DFT results

crystal & symmetry & functional & remark & ΔEf [eV/atom] \\
\hline
CsAlSe2 (cesium aluminum selenide) & No. 15 & HSE06 & - & -1.35 \\
Rh3In intermetallic & No. 194 & SevenNet-0 (machine-learned potential) & - & -0.17 \\
MnGa intermetallic & No. 166 & HSE06 & doubtful: it includes the strain energy of another functional's geometry & 0.23 \\
CoIn4 intermetallic & No. 221 & LAK & - & 0.12 \\
Co4Pt3Ni & Immm & r²SCAN & - & -0.12 \\
CrSeBr & No. 59 & rVV10 & - & -0.73 \\
CaPtGe (calcium platinum germanide) & No. 198 & LDA & doubtful: it includes the strain energy of another functional's geometry & -0.84 \\
ScNbO4 (scandium niobium oxide) & No. 63 & r²SCAN & - & -3.27 \\